Crystal & Symmetry & Case & Method & Remark & Result \\
\hline
Sr$_{2}$MgGa$_{3}$Al$_{4}$ & #21 & substitutional Ca impurity at the Sr site, site fraction 1/6 & PET-MAD-S 1.6 (machine-learned potential) & - & substitution energy E$_{sub}$ 0.21 eV \\
V$_{8}$Rh & #139 & neutral vanadium vacancy defect (next to 8 V), supercell size: 27 atoms, chemical potential limit: Rh-rich & r²SCAN+rVV10+SOC & doubtful: it includes the strain energy of another functional's geometry & E$_{f}$ 2.87 eV \\
V3Pd2 & I4/mmm & neutral O interstitial, 25-atom cell, from the pure elements & OFR2 & doubtful: it includes the strain energy of another functional's geometry & E$_{f}$ -0.68 eV \\
YTaN$_{2}$ (10$\bar{1}$0) surface & #166 & 3.7 Å thick layer & GGA-PBEsol & doubtful & average DOS within approximately ±0.2 eV of the Fermi level 0.342 states/eV per atom \\
TaRu5Si4 & P4/mmm & (110) surface, 4.1 Å film & r²SCAN+D3(BJ)-ATM+SOC & - & work function Φ 4.74 eV \\
LaAgOSe (100) surface & #129 & 10.2 Å thick layer & HSE & - & calculated band gap 1.62 eV \\
delafossite PdCoO2 & R-3m & Nb substituting for Pd, 1 in 7 & HSE & doubtful: it includes the strain energy of another functional's geometry & substitution energy E$_{sub}$ -1.44 eV \\
MnIr$_{2}$Ni$_{6}$ (001) surface & #2 & 21.6 Å thick layer & GGA-PBEsol & not the ground state & calculated band gap 0.00 eV \\